DFT results

| Compound | Case | Functional | Remark | Result |
|---|---|---|---|---|
| ZrGe contact to BAs (001) | - | r2SCAN with HSE06 band edges | this method failed its lab check | electron barrier 1.03 eV; hole barrier 0.73 eV |
| NbIr contact to ZnO (000-1) | - | r2SCAN with HSE06 band edges | this method failed its lab check | electron barrier 0.15 eV; hole barrier 2.34 eV |
| P6_3/mmc V2GaC (0001)/Pnma GdAlO3 (110) interface | - | r2SCAN+rVV10 with HSE06 band edges | this method failed a lab check: a barrier's change between two metals on one substrate; 4f levels left out | electron barrier 2.60 eV; hole barrier 4.24 eV |
| R-3m As (0001)/I-42d ZnGeP2 (110) interface | - | r2SCAN+rVV10 with HSE06 band edges | this method failed a lab check: a barrier's change between two metals on one substrate | electron barrier 1.14 eV; hole barrier 0.73 eV |
| Pbcn W2C (101)/Pm-3m CsBr (110) interface | - | r2SCAN+rVV10 with HSE06 band edges | this method failed a lab check: a barrier's change between two metals on one substrate | electron barrier 1.36 eV; hole barrier 4.20 eV |
| Pm-3m TiIr3(110) on Pnma LaFeO3(100) | - | r2SCAN+rVV10 with HSE06 band edges | this method failed a lab check: a barrier's change between two metals on one substrate | electron barrier 1.53 eV; hole barrier 2.13 eV |
| Ca2N contact to BP (001) | - | r2SCAN with HSE06 band edges | this method failed its lab check | electron barrier 1.07 eV; hole barrier 0.87 eV |
| TeO2 (101) covered by In (101) | - | r2SCAN+rVV10 with HSE06 band edges | - | electron barrier 1.37 eV |
| TiN contact to diamond (111) | - | r2SCAN with HSE06 band edges | this method failed its lab check | electron barrier 4.30 eV; hole barrier 1.00 eV |
| Re contact to ZnTe (001) | - | r2SCAN with HSE06 band edges | this method failed a lab check: a barrier's change between two contacts on one III–V crystal; this method failed a lab check: a barrier's change between two nitrides or other such compounds on Si or Ge | electron barrier 1.66 eV; hole barrier 0.30 eV |
| Fm-3m Au (100)/I4_1/amd ZrSiO4 (110) interface | - | r2SCAN+rVV10 with HSE06 band edges | this method failed a lab check: a barrier's change between two metals on one substrate | electron barrier 1.99 eV; hole barrier 4.50 eV |
| P21/c MoO2(010) on Pm-3m SrTiO3(100) | - | r2SCAN+rVV10 with HSE06 band edges | this method failed a lab check: a barrier's change between two metals on one substrate | electron barrier 0.37 eV; hole barrier 2.96 eV |
| Li3PO4 (010) covered by Bi (0001) | - | r2SCAN+rVV10 with HSE06 band edges | - | electron barrier 4.86 eV |
| Pt3Pb contact to SiGe (001) | - | r2SCAN with HSE06 band edges | this method failed its lab check | electron barrier 0.76 eV; hole barrier 0.27 eV |
| WIr3 contact to 4H-SiC (000-1) | - | r2SCAN with HSE06 band edges | this method failed its lab check | electron barrier 2.49 eV; hole barrier 0.65 eV |
| Pt3Si contact to SiGe (001) | - | r2SCAN with HSE06 band edges | - | electron barrier 0.72 eV; hole barrier 0.32 eV |
| Er5Ga3 contact to 6H-SiC (000-1) | - | r2SCAN with HSE06 band edges | this method failed its lab check; 4f levels left out | electron barrier 1.54 eV; hole barrier 1.37 eV |
| amorphous InTaO4 on GaN | - | r2SCAN with hybrid band edges | a learned potential made the glass; this method failed a lab check: barrier for electrons | electron barrier 0.402 eV |
| Ti (10-11)–phosphorene monolayer interface | - | r2SCAN+rVV10 with HSE06 band edges | the sheet didn't stay whole; this method failed a lab check: a barrier's change between two contacts, against spectra | electron barrier 0.938 eV; hole barrier 0.579 eV |
| Ni contact to CdSe (10-10) | - | r2SCAN with HSE06 band edges | this method failed a lab check: a barrier's change between two contacts on one III–V crystal; this method failed a lab check: a barrier's change between two nitrides or other such compounds on Si or Ge | electron barrier -0.08 eV; hole barrier 1.49 eV |
| I4/mmm NbPd3(101) on P63/mmc GaS(0001) | - | r2SCAN+rVV10 with HSE06 band edges | this method failed a lab check: a barrier's change between two metals on one substrate | electron barrier 1.17 eV; hole barrier 1.11 eV |
| Nb3Ga2 contact to SiGe (110) | - | r2SCAN with HSE06 band edges | this method failed its lab check | electron barrier 0.57 eV; hole barrier 0.47 eV |
| Re contact to SiGe (110) | - | r2SCAN with HSE06 band edges | - | electron barrier 0.60 eV; hole barrier 0.44 eV |
| C2/m Nb2Se (100)/R-3c InBO3 (10-11) interface | - | r2SCAN+rVV10 with HSE06 band edges | this method failed a lab check: a barrier's change between two metals on one substrate | electron barrier 0.54 eV; hole barrier 4.22 eV |
| P6_3/mmc Ti2AlC (0001)/P4mm PbTiO3 (100) interface | - | r2SCAN+rVV10 with HSE06 band edges | this method failed a lab check: a barrier's change between two metals on one substrate | electron barrier 0.13 eV; hole barrier 2.73 eV |
| Sn contact to diamond (111) | - | r2SCAN with HSE06 band edges | this method failed its lab check | electron barrier 4.11 eV; hole barrier 1.19 eV |
| Fm-3m PtSn2 (111)/R-3m RbErO2 (10-14) interface | - | r2SCAN+rVV10 with HSE06 band edges | this method failed a lab check: a barrier's change between two metals on one substrate; 4f levels left out | electron barrier 2.19 eV; hole barrier 2.90 eV |
| amorphous Sn0.8Ga0.2O1.9 on top of GaN | - | r2SCAN with hybrid band edges | a learned potential made the glass; this method failed a lab check: barrier for electrons | electron barrier -1.122 eV |
| titanium substitution for platinum at the PtSi(001)/Si(001) interface | 0.84×10¹⁴ per cm² | r2SCAN | the Fermi level reaches a band edge; an idealized interface; this method failed its lab check | electron barrier 0.69 eV; hole barrier 0.09 eV |
| P63/mmc Ti2AlN(0001) on Pnma La2TiO5(001) | - | r2SCAN+rVV10 with HSE06 band edges | this method failed a lab check: a barrier's change between two metals on one substrate | electron barrier 0.69 eV; hole barrier 4.41 eV |
| Y2Si2O7 (110) covered by Au (111) | - | r2SCAN+rVV10 with HSE06 band edges | - | electron barrier 3.51 eV |
| Im-3m Cs(111) on P63/mmc MoS2(0001) | - | r2SCAN+rVV10 with HSE06 band edges | this method failed a lab check: a barrier's change between two metals on one substrate | electron barrier 0.36 eV; hole barrier 1.08 eV |